First-principles data

optB88-vdW run on Pt2Al3 in P-3m1 finished: density of states within about 0.4 eV of the Fermi level = 0.185 states/eV per atom
GAM run on Ba2UCoO6 in Fm-3m finished: volume = 15 Å³/atom
HSEsol run on Ag2GeSTe2 in Cmc21, (100) surface, 19.5 Å film finished: ionization potential = 5.4 eV
DFT (PBEsol) run on Ta4AlS8 in I-4m2, neutral N interstitial, 26-atom cell, from the pure elements finished: formation energy = 1.7 eV
DFT (r2SCAN) run on Ca3La2 in R-3m finished: lattice constant a = 3.842 Å, lattice constant c = 48.00 Å, density = 3.231 g/cm³, mean distance to the nearest neighbour = 3.769 Å, shortest distance between two atoms = 3.660 Å
HISS run on CoNi2Al2(001) slab in I4/mmm, 7.2 Å film finished: work function = 4.8 eV
r2SCAN+rVV10 run on ordered Sn0.25Ge0.75Se0.875Te0.125 in Pm, neutral Ge-on-Sn antisite defect (site 1 of 2), 32-atom cell, from the pure elements finished: formation energy = 0.5 eV
DFT (PBEsol) run on IrCo7 in R-3m finished: lattice constant a = 2.528 Å, lattice constant c = 48.16 Å, density = 11.30 g/cm³, mean distance to the nearest neighbour = 2.450 Å, shortest distance between two atoms = 2.433 Å
HISS run on MgMnF4(110) slab in C2/c, 9.2 Å film finished: largest spin moment on one atom = 4.488 μB
DFT (r2SCAN) run on Sr2In2O5(100) slab in C2/m, 9.6 Å film finished: electron affinity = 2.3 eV
r2SCAN+D3(BJ) run on NaCaClBr2(100) slab in Cmcm, 6.2 Å film finished: ionization potential = 5.9 eV
HSE06@PBE run on 4H-PbI2 in P6_3mc, isolated sheet, 1 layer finished: electron affinity = 3.6 eV